DFT results

Compound, Space group, Functional, Result
CrZr6I12, R-3, r²SCAN+rVV10, electron occupation of the 3d subshell per chromium atom 5.1; centre of gravity of the occupied Cr 3d states with respect to the top of the valence band -0.95 eV; electron occupation of the 4d subshell per zirconium atom 3.0; centre of gravity of the occupied Zr 4d states with respect to the top of the valence band -1.95 eV; electron occupation of the 5p subshell per iodine atom 5.3; centre of gravity of the occupied I 5p states with respect to the top of the valence band -3.19 eV
PdTeSe, P21/m, DFT-r2SCAN, electron occupation of the 4p subshell per selenium atom 4.4; Se 4p-band center vs. EF (occupied states) -3.32 eV